First-principles data

GdAl(101) [No. 57]; DFT-r2SCAN; work function φ 3.19 eV
SrPtSn(10-10) [No. 189]; DFT-PBEsol; work function φ 2.60 eV